Calculated properties

r2SCAN meta-GGA predicts that La$_2$ZnO$_4$ (space group No. 62) has a static dielectric constant of 14.7.
r²SCAN and r²SCAN+rVV10 predicts that Tl$_2$ZrS$_3$ (space group No. 11) has a static dielectric constant of 27.2.
PBEsol+U gives Ca$_4$IrO$_6$ (space group No. 167) a static dielectric constant of 19.2.
r2SCAN meta-GGA gives CaZn2Ti2O7 (space group Imm2) a static dielectric constant of 16.7.